First-principles data

With r²SCAN+rVV10, we obtain for tetragonal (P42/nmc) ZrO2 with Se on 3.12% of the anion sites (stress-free, Zr32O62Se2 cell) (remark: the tetragonal cell is distorted, and is tetragonal only on average) a Q$_{Bader}$(Zr), mean of 2.66 e, a Q$_{Bader}$(O), mean of -1.34 e and a Q$_{Bader}$(Se), mean of -1.01 e.